Simulation summary

At the r2SCAN+U level, monoclinic CrLaSbO₆ (space group #9) shows a magnetic moment of 0.00 μB/atom.
According to r2SCAN with spin–orbit coupling, electron transport in monoclinic CuBaSi₂P₃ (space group #11) (remark: The undoped crystal's own electrons and holes change the coefficient by 10 μV/K or more up to 10¹⁸ per cm³ at 900 K, and the second set's often at heavier doping and lower temperature too. Those values hang on the gap, and on giving electrons and holes the same relaxation time. r2SCAN usually makes a gap too narrow. HSE06 gives these bands a gap of 1.13 eV) has a thermopower at 900 K for a doping level of 1e+18 cm⁻³ of -395 uV/K, a thermopower at 900 K for a doping level of 1e+19 cm⁻³ of -346 uV/K and a thermopower at 900 K for a doping level of 1e+20 cm⁻³ of -162 uV/K.
According to r²SCAN, hexagonal Ca₅P₃O₁₂Cl (space group #176) has a highest polar LO phonon frequency of 1129 cm-1.
At the r²SCAN level, triclinic MgGe₂O₅ (space group #2) (at a temperature of 300 K) shows a lattice heat conductivity of 8.5 W m-1 K-1, an isotopically pure lattice thermal conductivity of 8.6 W m-1 K-1, a phonon thermal conductivity κph in grains of size 100 nm of 5.8 W m-1 K-1, a lattice contribution to the thermal diffusivity of 2.9 mm²/s, a CV of 2.88 MJ/(m³ K) and a heat-capacity-weighted anharmonic linewidth (% of frequency) of 1.6.